Calculated properties

compound	space group	theory	result
LaB3O6	Cc	r2SCAN	computed band gap 5.20 eV
ilmenite-type NiMnO3	R-3	r2SCAN+U	formation energy -1.66 eV per atom
Rb2YBiS4	#166	r2SCAN+rVV10	formation energy -1.56 eV per atom
CeTi2Si2C	P4/mmm	PBE	net magnetic moment 0.00 μB per atom